Calculated properties

| formula | system | method | remark | result |
|---|---|---|---|---|
| the reaction Al(CH3)Cl* → Al(CH3)* + Cl* on Al/Ru-terminated RuAl(110) | - | harmonic transition-state theory on r2SCAN+rVV10//rev-vdW-DF2 | the same calculation in rev-vdW-DF2 missed its lab check on barriers; the slab's lower magnetic state isn't used | log10 of the rate constant of the forward reaction in s⁻¹ at 200 °C 11.3; log10 of the rate constant of the forward reaction in s⁻¹ at 300 °C 11.5; log10 of the rate constant of the forward reaction in s⁻¹ at 400 °C 11.6; log10 of the backward rate constant in site⁻¹ s⁻¹ at 300 °C and unit coverages 10.6 |
| Al(CH3CH(CH2)CH3)F(ads) → AlF(ads) + CH3CH(CH2)CH3(ads) on D0₂₃ ZrAl3(110) (Al-terminated) | - | harmonic transition-state theory on optB88-vdW//rev-vdW-DF2 | the same calculation in rev-vdW-DF2 missed its lab check on barriers | log10 of the rate constant of the forward reaction in s⁻¹ at 200 °C 6.1; log10 of the rate constant of the forward reaction in s⁻¹ at 300 °C 7.2; log10 of the rate constant of the forward reaction in s⁻¹ at 400 °C 8.1; log10 of the backward rate constant in site⁻¹ s⁻¹ at 300 °C and unit coverages 11.3 |
| H2O* → OH* + H* on Ir(211) precovered with 14.6 F/nm² | cell cross-section 1.09 nm^2 | harmonic transition-state theory on rev-vdW-DF2 | this method missed its lab check on clean surfaces' barriers; the layer has a lower arrangement that the search missed; the barrier may be too high, as the path starts above the reactants' lowest state; the layer rearranges into a higher form than its reference, and a lower one may exist | log10 of the rate constant of the forward reaction in s⁻¹ at 200 °C -13.0; log10 of the rate constant of the forward reaction in s⁻¹ at 300 °C -8.4; log10 of the rate constant of the forward reaction in s⁻¹ at 400 °C -5.2; common logarithm of the reaction probability per surface collision from the gas phase at 300 °C, layer blocking not included -9.3 |
| reaction Si2H6* → 2 SiH3* on Ni/Si-terminated NiSi(111) precovered with 1.9 (Cp) per nm² | cell cross-section 1.54 nm^2 | harmonic transition-state theory on rev-vdW-DF2 | this method missed its lab check on clean surfaces' barriers; only an estimate, as no saddle converged | log10 of the rate constant of the forward reaction in s⁻¹ at 200 °C 4.9; log10 of the rate constant of the forward reaction in s⁻¹ at 300 °C 5.8; log10 of the rate constant of the forward reaction in s⁻¹ at 400 °C 6.5; log10 of the backward rate constant in site⁻¹ s⁻¹ at 300 °C and unit coverages -6.2; common logarithm of the reaction probability per surface collision from the gas phase at 300 °C, layer blocking not included -5.3 |
| the reaction CH2CCH(CH2)O* → CH2CH(O)CCH* + H* on Rh(100) | - | harmonic transition-state theory on r2SCAN+rVV10//rev-vdW-DF2 | the same calculation in rev-vdW-DF2 missed its lab check on barriers | log10 of the rate constant of the forward reaction in s⁻¹ at 200 °C 11.2; log10 of the rate constant of the forward reaction in s⁻¹ at 300 °C 11.5; log10 of the rate constant of the forward reaction in s⁻¹ at 400 °C 11.8; log10 of the backward rate constant in site⁻¹ s⁻¹ at 300 °C and unit coverages 6.6 |
| H2* + Cl* → HCl* + H* on the silicon-terminated (110) surface of Mo5Si3 | - | harmonic transition-state theory on optB88-vdW//rev-vdW-DF2 | the same calculation in rev-vdW-DF2 missed its lab check on barriers | lg(kf/s⁻¹) at 200 °C, site-normalised, unit coverages -5.1; lg(kf/s⁻¹) at 300 °C, site-normalised, unit coverages -2.6; lg(kf/s⁻¹) at 400 °C, site-normalised, unit coverages -0.8; log10 of the backward rate constant in site⁻¹ s⁻¹ at 300 °C and unit coverages 7.4 |
| reaction AlH3(N(CH3)3)* → AlH2(N(CH3)3)* + H* on Al/Sc-terminated Al3Sc(111) precovered with 3.4 N(CH3)2 per nm² | cell cross-section 1.16 nm^2 | harmonic transition-state theory on rev-vdW-DF2 | this method missed its lab check on clean surfaces' barriers; the layer rearranges into a higher form than its reference, and a lower one may exist; an adsorbed state may be short-lived; may be too fast, as any rise to the separated fragments isn't counted | log10 of the rate constant of the forward reaction in s⁻¹ at 200 °C 12.5; log10 of the rate constant of the forward reaction in s⁻¹ at 300 °C 12.6; log10 of the rate constant of the forward reaction in s⁻¹ at 400 °C 12.7 |
| SiBrI3* dissociation to SiBrI2* and I* on Mo/Si-terminated t-MoSi2(110) | - | harmonic transition-state theory on rev-vdW-DF2 | this method missed its lab check on barriers; the barrier may be too low, as DFT didn't follow the whole path | log10 of the rate constant of the forward reaction in s⁻¹ at 200 °C 9.2; log10 of the rate constant of the forward reaction in s⁻¹ at 300 °C 9.7; log10 of the rate constant of the forward reaction in s⁻¹ at 400 °C 10.1; log10 of the backward rate constant in site⁻¹ s⁻¹ at 300 °C and unit coverages 2.2; reactive sticking coefficient at 300 °C (log10) 0.0 |
| the reaction Ru(MeCp)2* → Ru(cyclo[C(CH2)CHCHCHCH])(MeCp)* + H* on Ru(0001) precovered with 1.3 (MeCp) per nm² | 1.59 nm² cell | harmonic transition-state theory on r2SCAN+rVV10//rev-vdW-DF2 | the same calculation in rev-vdW-DF2 missed its lab check on clean surfaces' barriers; may be too fast, as any rise to the separated fragments isn't counted | log10 of the rate constant of the forward reaction in s⁻¹ at 200 °C 7.8; log10 of the rate constant of the forward reaction in s⁻¹ at 300 °C 8.8; log10 of the rate constant of the forward reaction in s⁻¹ at 400 °C 9.5 |
| the reaction Ta(CH3)* → Ta(CH2)* + H* on N-terminated ε-TaN(10-11) | - | harmonic transition-state theory on optB88-vdW//rev-vdW-DF2 | the same calculation in rev-vdW-DF2 missed its lab check on barriers | log10 of the rate constant of the forward reaction in s⁻¹ at 200 °C 7.4; log10 of the rate constant of the forward reaction in s⁻¹ at 300 °C 8.1; log10 of the rate constant of the forward reaction in s⁻¹ at 400 °C 8.5; log10 of the backward rate constant in site⁻¹ s⁻¹ at 300 °C and unit coverages 4.1 |
| reaction MoCp(CO)2(NO)* → MoCp(CO)2* + NO* on Mo(110) precovered with 4.6 NH per nm² | cell cross-section 1.75 nm^2 | harmonic transition-state theory on RPBE//rev-vdW-DF2 | an adsorbed state may be short-lived; the saddle has no imaginary mode on a rigid slab; a lower path, on which other bonds change too, may exist; may be too fast, as any rise to the separated fragments isn't counted | log10 of the rate constant of the forward reaction in s⁻¹ at 200 °C 3.6; log10 of the rate constant of the forward reaction in s⁻¹ at 300 °C 5.2; log10 of the rate constant of the forward reaction in s⁻¹ at 400 °C 6.3 |
| reaction Ti(N(CH3)2)3(Cp)* → Ti(N(CH3)2)3* + (Cp)* on Si-terminated C54-TiSi2(111) precovered with 7.7 CH3 per nm² | cell cross-section 1.82 nm^2 | harmonic transition-state theory on r2SCAN+rVV10//rev-vdW-DF2 | the same calculation in rev-vdW-DF2 missed its lab check on clean surfaces' barriers; the surface itself rearranges; an adsorbed state may be short-lived; only an estimate, as no saddle converged; may be too fast, as any rise to the separated fragments isn't counted | log10 of the rate constant of the forward reaction in s⁻¹ at 200 °C -10.3; log10 of the rate constant of the forward reaction in s⁻¹ at 300 °C -6.1; log10 of the rate constant of the forward reaction in s⁻¹ at 400 °C -3.1 |